PtS3Sn (space group Pnma) by r2SCAN+rVV10 → S 3p-band center vs. E_F (occupied states) -4.17 eV
Sc6PdCu5 (space group Cmmm) by r²SCAN → average Bader volume of Sc 11.5 Å3, average Bader volume of Pd 26.2 Å3, average Bader volume of Cu 22.1 Å3
CoAu3(NH3)6(CN)6·2H2O (space group P-1) by HSE06 → calculated E_g^dir 3.65 eV, calculated band gap in the presence of spin-orbit coupling 3.44 eV, calculated SOC-corrected minimum direct gap 3.44 eV
BaSnS2 (space group P21/m) by r2SCAN+rVV10 → effective mass of electrons at an angle of 4° to the crystallographic a axis 0.54 m0, electron effective mass along the b axis 0.75 m0, electron m* at 4° relative to the a–b plane normal 2.5 m0
CsTlZnBr4 (space group P21/m) by r2SCAN+rVV10 → Cs 5p PDOS per atom integrated over occupied states 6.0, centroid of the occupied Cs 5p PDOS (E_VBM = 0) -6.96 eV, Tl 6s PDOS per atom integrated over occupied states 2.0, centroid of the occupied Tl 6s PDOS (E_VBM = 0) -3.34 eV, Tl 6p PDOS per atom integrated over occupied states 0.8, Zn 3d PDOS per atom integrated over occupied states 10
Br2Rh2SeTe (space group Cm) by r2SCAN+rVV10 → NN Rh–Se separation 2.44 angstrom, NN Rh–Te separation 2.55 angstrom, NN Rh–Br separation 2.59 angstrom
Li6O6Re (space group P-1) by r²SCAN → V/N 9 A^3/atom
Ba3TeSe2 (space group Immm) by r2SCAN+rVV10 → elastic constant C11 65.3 GPa, elastic constant C12 11.6 GPa, elastic constant C13 35.8 GPa, elastic constant C22 87.5 GPa, elastic constant C23 11.4 GPa, elastic constant C33 65.3 GPa